Calculated properties

Task: estimate the r2SCAN+rVV10 result for the reaction SiCl3* + H* → SiCl2* + HCl(g) (elimination from an adsorbed fragment; the group's Cl leaves with the other site's H, and its Si atom bonds to that site) at two bonded surface atoms (Ge-SiCl3 and Ge-H) on otherwise H-passivated Si(110) surface (in-plane supercell area of 1.25 nm²).
Answer: length of the newly formed Si–Ge bond in the product 2.36 Å

Q: What does r2SCAN+rVV10 give for a substrate-free alpha-Al2O3 film (R-3c corundum) with (11-20) orientation and 6 layers of cations (indexed with a = 4.8 Å, b = 4.8 Å, c = 13.0 Å, coverage of 2 HF per 36 Å² on each surface) (remark: not checked against measurements; sensitive to the arrangement of H; the k-mesh can miss a band edge)?
A: The average ionization potential of the two surfaces is 7.81 eV, the depth of the conduction band minimum below the vacuum level, averaged over both faces is 1.90 eV and the computed energy gap (counting any surface states) is 5.91 eV.

Task: estimate the HSE06 on r2SCAN geometries result for an In atom (neighbours O at 2.12, 2.14, 2.18, 2.21, 2.26 and 2.57 Å; nearest metal Ga at 3.22 Å; 5.01 Å from the defect) at an O vacancy holding one H (charge 0; as H on metal; the missing O was bonded to 2 In and 1 Ga; nearest metals In at 1.8 Å, Ga at 1.9 Å, In at 2.4 Å, Ga at 3.2 Å and Ga at 3.3 Å) in a-InGaO (In:Ga = 1:2) (remark: not checked against measurements; a learned potential made the glass; it may ionize in a larger cell; this method's Ga and In couplings were 30 to 70% too small in two measured radicals; the isotropic part lacks core polarization; this form is never the stable one in HSE06).
Answer: isotropic hyperfine constant A_iso of ¹¹⁵In 68.6 MHz, smallest-magnitude eigenvalue of the In-115 hyperfine matrix 68.1 MHz, intermediate-magnitude principal value of the ¹¹⁵In hyperfine tensor 68.2 MHz and principal ¹¹⁵In hyperfine coupling constant of greatest magnitude 69.6 MHz

Task: estimate the transition-state theory on optB88-vdW//r2SCAN+rVV10 result for (cyclopentadienyl)tris(dimethylamido)hafnium adsorbed on a full inhibitor layer of butyl(dimethylamino)dimethylsilane (bound by SiMe2(nBu)(NMe2) → SiC8H20N* + ½ H2; 2.0 per nm²) on bare W(110) surface (supercell area 1.48 nm², p_gas = 10 Pa) (remark: not checked against measurements; with estimated vibrations).
Answer: log₁₀ of the equilibrium fractional surface coverage of the undissociated molecule at 250 °C, reactions excluded -4.3

Q: What does harmonic transition-state theory on rev-vdW-DF2 give for the dissociation of adsorbed BBB into adsorbed B2 and B on Mo(110) (remark: this method missed its lab check on barriers; a much lower path may exist)?
A: The decadic logarithm of the forward rate coefficient in s⁻¹ at 200 °C is 0.3, the decadic logarithm of the forward rate coefficient in s⁻¹ at 300 °C is 2.6, the decadic logarithm of the forward rate coefficient in s⁻¹ at 400 °C is 4.2 and the log10(k_rev/s⁻¹) at 300 °C, per site at unit coverages is 8.5.

Task: estimate the r2SCAN result for an O atom (bonded to 4 Zn; 3.64 Å from the defect) at interstitial H (charge -1; as a hydroxyl; nearest metals Zn at 2.4 Å, Zn at 2.5 Å, Zn at 2.5 Å, Zn at 2.5 Å and Zn at 2.6 Å) in a-InZnO (In:Zn = 1:5) (remark: not checked against measurements; a learned potential made the glass; it may ionize in a larger cell; metals trap two of the electrons, and in HSE06 such forms are almost never as stable as charge +1; without the cell's charged background, about 0.2 eV higher per unit of positive charge; with the core hole its sign may differ).
Answer: initial-state contribution to the O 1s binding energy shift from the average over O atoms in the defect-free film -0.34 eV and initial-state oxygen 1s core-electron binding energy minus that of the same atom without the defect -0.19 eV

Q: What does ωB97M-V//r2SCAN+rVV10 give for the reaction [C11H19O2]* + Ru(EtCp)2 → EtCp* + [C11H19O2]Ru(EtCp) (Ru(EtCp)2 = bis(ethylcyclopentadienyl)ruthenium) at a full inhibitor layer of 2,2,6,6-tetramethyl-3,5-heptanedione (enol) (bound by Hthd + NH2* → C11H19O2* + NH3; 1.7 per nm²), less one molecule per cell, on amorphous Si3N4 surface with 4.3 NH2 nm⁻² and 4.3 NH nm⁻² (A = 1.16 nm² per cell) (remark: not checked against measurements; from a constrained structure, not a true saddle; its edge-sharing tetrahedra may be unusually reactive; one patch of a glass that a learned potential made; the reference layer relaxed to a lower form; the slab has a lower form)?
A: The ΔE‡ relative to the separated reactants is 6.56 eV.

Task: estimate the HSE06 result for CsCl-type CaTl (structure optimized with r2SCAN).
Answer: ρ₀λ product (constant mean free path approximation) 11.4 ×10⁻¹⁶ Ω m²

Q: What does r2SCAN-D4/SMD//B3LYP-D4 with no outer waters give for the aqueous equilibrium [Zr(OH)4(H2O)2] + C2H6O2 ⇌ [Zr(C2H5O2)(OH)3(H2O)] + 2 H2O (ligand, in any protonation state: ethylene glycol) (remark: not checked against measurements, and ωB97M-V/SMD's mean absolute error on binding constants is 8.1 log units)?
A: The decimal logarithm of the equilibrium constant K at 25 °C is 1.3.

Task: estimate the DD-RSH-CAM result for an interstitial K atom in α-tin(II) oxide (P4/nmm) (remark: a lower state may be missing; this method missed its lab check).
Answer: most positive stable charge state 1 e and lower limit of the stable charge states 0.00 e

Q: What does HSE06 on r2SCAN geometries give for an In atom (bonded to 6 O; 3.99 Å from the defect) at interstitial H (charge -1; as H on metal; nearest metals Ga at 1.6 Å, Ga at 2.5 Å, Ga at 2.5 Å, In at 2.9 Å and Ga at 3.2 Å) in amorphous In-Ga oxide (In:Ga = 1:1) (remark: such values missed their lab check, which had only other elements; a learned potential made the glass; usually not the lowest form at this charge)?
A: The ¹¹⁵In NQCC (C_Q) is 221 MHz.

Task: estimate the rev-vdW-DF2 result for SiCl4 on 1 ML fcc-site H preadsorbed on Ru(0001) (undissociated, 0.99 molecules/nm²) (remark: not checked against measurements).
Answer: adsorption energy (negative if bound) -0.37 eV

Q: What does RPBE//rev-vdW-DF2 give for the surface reaction IrI(ads) → Ir(ads) + I(ads) on Ir(111)?
A: The activation energy from the adsorbed reactant is 0.80 eV.

Q: What does HSE06 give for interstitial O in a stack of monoclinic HfO2(010) between TiN(001) electrodes with 3.7 more O per nm² (2.0 Å from the electrode's outer plane at interface 2, 9.4×10¹³ per cm²) (remark: one site in one model; not checked against measurements)?
A: The defect formation energy at the electrode Fermi level, referenced to O2 molecules is -2.24 eV.

Task: estimate the ωB97M(2)//PBE0-D3(BJ) result for the gas-phase reaction Te(OiPr)2 + NH3 → Te(NH2)(OiPr) + iPrOH (remark: not checked against measurements; the barrier from the reactants' complex may be much higher).
Answer: enthalpy of activation, ΔH‡, at T = 298 K for a single step, with separated reactants as the zero of enthalpy 84.5 kJ/mol

Task: estimate the LAK result for orthorhombic Lu2Pt (Pnma) (DFT-r2SCAN optimised structure, b0 < a0 < c0).
Answer: Fermi velocity averaged over the Fermi surface 2.76 ×10⁵ m/s